DFT results

* monoclinic CsAg3Se2 [No. 12], neutral selenium vacancy (site 2 of 2), 36 atoms per supercell: r2SCAN-L computed widest DOS gap near the Fermi level EF 0.930 eV, computed E_gap (HOMO-LUMO) 0.930 eV